First-principles data

polar orthorhombic (Pca21) HfO2 with La on 6.25% of the cation sites and P on 6.25% of the cation sites, stress-free, one quasi-random Hf28La2P2O64 cell / DFT-r2SCAN (remark: not checked against measurements) / ε∞ (mean) 4.52